At the r2SCAN level, the neutral point defect V<sub>Zn</sub> in MgZnTe<sub>2</sub> (Pnma, No. 62) (32-atom simulation cell) (remark: doubtful: the moment doesn't fit the electron count, so bands are partly filled on this k-mesh) shows a total spin moment m<sub>s</sub> of the cell of 1.399 μ_B and a largest local spin magnetic moment μ<sub>spin</sub> of 0.376 μ_B. According to r2SCAN+D3(BJ), the point defect Si<sub>Al</sub> (6-fold site) in Y<sub>3</sub>Pd<sub>2</sub>Al<sub>7</sub> (R-3m, No. 166) (14.3% Si-doped) (remark: doubtful: the average over energy may be far from the value at the Fermi level itself, and can even change the other way) has a DOS within ~0.4 eV of E<sub>F</sub> of 0.400 states/eV per atom. According to r2SCAN, a neutral Al-on-Ti antisite in Ti2Co3Al (P4/mmm) (24-atom cell, from the pure elements) has an E<sub>f</sub> of -0.37 eV. At the HSE03 level, Ru11Rh3 (P3m1) shows a DOS within ~0.4 eV of E<sub>F</sub> of 0.762 states/eV per atom. At the PBEsol level, the point defect N<sub>C</sub> (site 2 of 7) in TaSi<sub>6</sub>C<sub>7</sub> (R3m, No. 160) (14.3% N-doped) shows a DOS within ~0.4 eV of E<sub>F</sub> of 0.171 states/eV per atom. At the r2SCAN level, the (010) surface of InGaBP3 (Cm) (9.1 Å film) shows a surface formation energy of 0.67 J/m2. According to PBEsol, In<sub>6</sub>AlP<sub>2</sub>As<sub>5</sub> (R3m, No. 160) has a ΔE<sub>f</sub> of -0.22 eV/atom. At the r2SCAN level, HfAuZn<sub>4</sub> (Cmmm, No. 65) shows a V/N of 15.8 Å³ per atom. According to HISS+SOC, a (001) slab of Ba<sub>3</sub>Si<sub>2</sub>As<sub>4</sub> (C2/c, No. 15) (12.9 Å thick layer) has an electron affinity χ of 2.66 eV. According to SCAN+rVV10, Mg<sub>2</sub>Zn<sub>4</sub>GeO<sub>8</sub> (I4/mmm, No. 139) has a V/N of 10.0 Å³ per atom. At the PBEsol level, a (010) slab of AgIn<sub>2</sub>Te<sub>3</sub>I (Cm, No. 8) (4.4 Å thick layer) shows an E<sub>vac</sub> − E<sub>VBM</sub> of 5.03 eV. At the HSE06 level, the point defect Br<sub>S</sub> (next to 1 Cd and 3 Hg) in MgCdHg<sub>3</sub>S<sub>5</sub> (R3m, No. 160) (1/20 substitution) (remark: doubtful) shows a substitutional energy of 0.32 eV. According to HSE06, Ta substituting for Hf in vacancy-ordered double perovskite Rb2HfCl6 (Fm-3m) (1 in 4) has a calculated max. energy gap near E<sub>F</sub> of 2.933 eV, a calculated energy separation between the highest filled and lowest empty states of 1.533 eV, a total spin moment m<sub>s</sub> of the cell of 1 μ_B and a largest local spin magnetic moment μ<sub>spin</sub> of 0.732 μ_B. At the HSE06 level, iron dinitride (Pnnm, No. 58) shows a DOS within ~0.4 eV of E<sub>F</sub> of 0.184 states/eV per atom. At the r2SCAN+SOC level, the point defect Zn<sub>Pt</sub> in RuRh<sub>2</sub>Pt (I4/mmm, No. 139) (12.5% Zn-doped) shows a DOS within ~0.4 eV of E<sub>F</sub> of 1.068 states/eV per atom. At the GAM level, the (11-20) surface of BaZnSn (P63/mmc) (4.6 Å film) shows an E<sub>vac</sub> − E<sub>VBM</sub> of 2.97 eV. According to HSE06, Bi substituting for Sn in Sr4HgSn2 (R-3m) (1 in 8) has a largest local spin magnetic moment μ<sub>spin</sub> of 0.055 μ_B. According to r2SCAN+rVV10, a sheet of Y<sub>2</sub>CI<sub>2</sub> (P-3m1, No. 164) (3 ML) has a CBM effective mass of 0.35 m0. At the PBEsol level, the neutral point defect O<sub>i</sub> in Sc<sub>6</sub>Ag<sub>5</sub>Cu (Immm, No. 71) (24-atom cell, μ<sub>i</sub> = μ<sub>i</sub>(pure element)) shows an E<sub>f</sub> of -4.57 eV. At the MACE-MPA-0 (machine-learned potential) level, a (10-10) slab of AuRhO<sub>2</sub> (P6<sub>3</sub>/mmc, No. 194) (8.0 Å thick layer) shows a surface formation energy of 0.82 J/m2. At the r2SCAN level, Cd substituting for V in Ca3VN3 (Cmcm) (1 in 4) shows a substitutional energy of 4.35 eV. According to HSE06, a (11-20) slab of SrAs (P-6m2, No. 187) (14.4 Å thick layer) (remark: doubtful: this k-mesh is coarse for a metal) has an E<sub>vac</sub> − E<sub>VBM</sub> of 2.70 eV. At the r2SCAN level, the point defect Bi<sub>Pd</sub> in CsCl-type PdCu (1/16 substitution) (remark: doubtful) shows a DOS within ~0.4 eV of E<sub>F</sub> of 0.482 states/eV per atom. At the r2SCAN+rVV10 level, Pt substituting for Cu in chalcopyrite CuAlS2 (I-42d) (1 in 8) shows a total spin moment m<sub>s</sub> of the cell of 1 μ_B and a largest local spin magnetic moment μ<sub>spin</sub> of 0.454 μ_B. At the DD-RSH-CAM level, the neutral point defect V<sub>F</sub> in RbLiSnF<sub>6</sub> (P312, No. 149) (27-atom simulation cell) (remark: doubtful) shows a calculated max. energy gap near E<sub>F</sub> of 5.636 eV. At the r2SCAN level, the (101) surface of Co2Pt3Cu (P4/mmm) (10.4 Å film) shows a magnetic moment of 0.85 μB per atom. According to HSE06, a (100) slab of Ba<sub>3</sub>Ge<sub>4</sub> (Immm, No. 71) (8.5 Å thick layer) has a calculated E<sub>g</sub> of 0.00 eV. According to r2SCAN, a (11-20) slab of LaIrCoO<sub>6</sub> (P312, No. 149) (5.0 Å thick layer) has an electron affinity χ of 5.35 eV. At the r2SCAN level, Ba4NaAgLi2Te4F4 (I-42m) shows a ΔE<sub>f</sub> of -2.48 eV/atom. At the optPBE-vdW level, a (110) film of Ru<sub>2</sub>AuAl<sub>3</sub> (roughly 11 angstroms thick, using the ordered phase's crystallographic axes) shows a DOS within ~0.2 eV of E<sub>F</sub> of 0.339 states/eV per atom. According to HSE06, the neutral point defect Al<sub>Rh</sub> in RhCu<sub>2</sub>Al<sub>4</sub> (Cmmm, No. 65) (42-atom cell, μ<sub>i</sub> = μ<sub>i</sub>(pure element)) (remark: doubtful: it includes the strain energy of another functional's geometry) has an E<sub>f</sub> of 3.45 eV. At the PBEsol level, LiBaInCl6 (P312) shows a ΔE<sub>f</sub> of -1.80 eV/atom.